DFT results

r2SCAN run on Ca3Cu3(PO4)4 (space group P21/c) finished: nearest neighbours (P–O) = 1.51 Å, nearest neighbours (Cu–O) = 1.90 Å, nearest neighbours (Ca–O) = 2.28 Å
r2SCAN run on Ca-La-Ni compound CaLa₂Ni₉ (space group R3̄m) finished: nearest neighbours (Ni–Ni) = 2.40 Å, nearest neighbours (La–Ni) = 2.87 Å, nearest neighbours (Ca–Ni) = 2.88 Å
r2SCAN run on zirconium cobalt nickel arsenide Zr₄CoNiAs₂ (space group Pm) finished: nearest neighbours (Ni–As) = 2.42 Å, nearest neighbours (Co–As) = 2.46 Å, nearest neighbours (Zr–Co) = 2.64 Å, nearest neighbours (Zr–Ni) = 2.69 Å
r2SCAN run on Au₃BiSi (space group Imma) finished: nearest neighbours (Au–Si) = 2.40 Å, nearest neighbours (Au–Bi) = 3.08 Å
r2SCAN run on Au-Zn-Ga compound Au₂ZnGa (space group P4/mmm) finished: nearest neighbours (Au–Zn) = 2.78 Å, nearest neighbours (Au–Ga) = 2.81 Å
r2SCAN run on calcium pyroselenite (space group C2/c) finished: nearest neighbours (Se–O) = 1.66 Å, nearest neighbours (Ca–O) = 2.31 Å
r2SCAN+U run on potassium iron vanadium oxide K₃FeV₂O₈ (space group P3̄m1) finished: nearest neighbours (V–O) = 1.65 Å, nearest neighbours (Fe–O) = 2.03 Å, nearest neighbours (K–O) = 2.57 Å
r2SCAN run on La-Pt-Au compound LaPtAu₄ (space group R3m) finished: nearest neighbours (Au–Au) = 2.75 Å, nearest neighbours (Pt–Au) = 2.75 Å, nearest neighbours (La–Au) = 3.21 Å
r2SCAN run on Zr-Ru-Ir-Al compound ZrRuIrAl (space group F4̄3m) finished: nearest neighbours (Ru–Al) = 2.72 Å, nearest neighbours (Zr–Ir) = 2.72 Å, nearest neighbours (Zr–Ru) = 2.72 Å
r2SCAN run on InNaO₆Se₂ (space group Pnma) finished: nearest neighbours (Se–O) = 1.70 Å, nearest neighbours (In–O) = 2.13 Å, nearest neighbours (Na–O) = 2.44 Å
r2SCAN run on Ba-Cu compound BaCu₂ (space group P6/mmm) finished: nearest neighbours (Cu–Cu) = 2.52 Å, nearest neighbours (Ba–Cu) = 3.37 Å
r2SCAN+rVV10 run on sodium thallium tin bromide NaTl₂SnBr₅ (space group Cmc2₁) finished: nearest neighbours (Sn–Br) = 2.82 Å, nearest neighbours (Na–Br) = 2.89 Å, nearest neighbours (Tl–Br) = 3.13 Å
r2SCAN+rVV10 run on Bi2Sb3 (space group Cm) finished: nearest neighbours (Sb–Sb) = 2.91 Å, nearest neighbours (Bi–Sb) = 2.99 Å
r2SCAN run on Ba2RhIn2 (space group C2/m) finished: nearest neighbours (Rh–In) = 2.74 Å, nearest neighbours (Ba–Rh) = 3.32 Å
r2SCAN run on La-Mg-Pt-Au compound La₃Mg₃Pt₂Au (space group P6̄2m) finished: nearest neighbours (Mg–Au) = 2.79 Å, nearest neighbours (Mg–Pt) = 3.01 Å, nearest neighbours (La–Pt) = 3.12 Å
r2SCAN run on La4MgAgZn2 (space group R-3m) finished: nearest neighbours (La–Ag) = 3.20 Å, nearest neighbours (La–Zn) = 3.21 Å, nearest neighbours (La–Mg) = 3.35 Å
r2SCAN run on Ti-Al compound Ti₃Al₅ (space group P4/mmm) finished: nearest neighbours (Al–Al) = 2.76 Å, nearest neighbours (Ti–Al) = 2.76 Å, nearest neighbours (Ti–Ti) = 2.76 Å
r2SCAN+rVV10 run on cesium manganese sulfide CsMnS₂ (space group C2/c) finished: nearest neighbours (Mn–S) = 2.25 Å, nearest neighbours (Cs–S) = 3.50 Å
r2SCAN+U+rVV10 run on lithium iron chloride Li₂Fe₂Cl₇ (space group C2/m) finished: nearest neighbours (Fe–Cl) = 2.24 Å, nearest neighbours (Li–Cl) = 2.54 Å
r2SCAN run on Sc-Co-Pd-In compound ScCoPdIn (space group F4̄3m) finished: nearest neighbours (Co–In) = 2.78 Å, nearest neighbours (Sc–Co) = 2.78 Å, nearest neighbours (Sc–Pd) = 2.78 Å
r2SCAN run on VRh8Ga2 (space group C2/m) finished: nearest neighbours (Rh–Ga) = 2.57 Å, nearest neighbours (Rh–Rh) = 2.59 Å, nearest neighbours (V–Rh) = 2.59 Å
r2SCAN+rVV10 run on La4GaSe3 (space group Pm-3m) finished: nearest neighbours (La–Ga) = 3.06 Å, nearest neighbours (La–Se) = 3.06 Å
r2SCAN+rVV10 run on potassium indium tin sulfide K₃In₃SnS₈ (space group R3̄m) finished: nearest neighbours (Sn–S) = 2.59 Å, nearest neighbours (In–S) = 2.63 Å, nearest neighbours (K–S) = 3.15 Å
r2SCAN run on Na2LiIrCl6 (space group R3) finished: nearest neighbours (Ir–Cl) = 2.37 Å, nearest neighbours (Li–Cl) = 2.52 Å, nearest neighbours (Na–Cl) = 2.70 Å